Compound, Space group, Method, Result
Fe4Ge2Zr, "P42/mnm, #136", rMS-RPBEl, DOS within ~0.4 eV of E_F 0.731 states/eV per atom; spin polarization ratio near the Fermi energy -8.30 %; maximum atom-resolved spin moment 1.176 μB
CuGeTa, "Pnma, #62", r2SCAN+SOC, theoretical band-gap energy 0.00 eV